Simulation summary

As measured, Mn2SnO4 (spinel, Fd-3m) has a saturation moment per atom of 0.0543 μB (magnetisation). Calculations on manganese orthostannate (Imma) with r2SCAN+U yield a net magnetic moment of 0.00 μB per atom.